{"formula": "ordered Sc0.5Ga0.5N", "sg": "Cm, no. 8", "case": "+1% [010] uniaxial strain", "xc": "DFT-PBEsol", "computed band gap [eV]": 1.7}
{"formula": "dimanganese arsenide", "sg": "P4/nmm, no. 129", "case": "cell parameters taken from Mn2Sb", "xc": "PBEsol+DMFT", "computed band gap [eV]": 0.0}
{"formula": "ordered PbGe0.5Si0.5Se4", "sg": "C2/m, no. 12", "xc": "HSE12s", "computed band gap [eV]": 0.0}
{"formula": "Mg2SSe", "sg": "P-4m2", "case": "+1.2% uniaxial strain along [001]", "xc": "MGGAC", "computed band gap [eV]": 4.1}